Simulation summary

Q: What does PET-OMAD-S (machine-learned potential) give for Zr2Hf2CN3 [Pmmm, orthorhombic] (remark: without LO-TO splitting)?
A: The top optical phonon is 615 cm⁻¹.

Task: estimate the r2SCAN result for MgZn2S2Te [Imm2].
Answer: lattice constant a 4.032 Å, lattice constant b 4.083 Å, lattice constant c 17.14 Å, density 4.082 g/cm³, mean distance to the nearest neighbour 2.429 Å and shortest distance from S to its first shell of neighbours 2.378 Å

Task: estimate the PET-OMat-S (machine-learned potential) result for VZrC [P2_1/m, monoclinic] (remark: doubtful: the cell is unstable against strain in DFT).
Answer: shear modulus (Hill average) 84.80 GPa, Young's modulus (Hill average) 209.0 GPa, Poisson's ratio (Hill average) 0.232, longitudinal speed of sound in a polycrystal 6.411 km/s, transverse speed of sound in a polycrystal 3.787 km/s and elastic Debye temperature 513.0 K

Task: estimate the HSE06 result for MgPd5 [Cmmm, orthorhombic].
Answer: volume 15.1 Å³ per atom

Task: estimate the r2SCAN result for GaSc2Mg [P4/mmm, tetragonal].
Answer: lowest optical phonon at the zone centre (negative if imaginary) 127.5 cm⁻¹

Q: What does RPA@r2SCAN give for GaBiSeO6 [P312, trigonal]?
A: The energy of formation is -1.28 eV per atom.

Q: What does DD-r2SCANH give for ZnCaSrAs2 [Cmc2_1, orthorhombic] (+0.8% equibiaxial strain in (100))?
A: The calculated band gap is 1.61 eV.

Task: estimate the PET-MAD-S 1.6 (machine-learned potential) result for AuCuLaMg [R3m, rhombohedral].
Answer: bulk modulus 67 GPa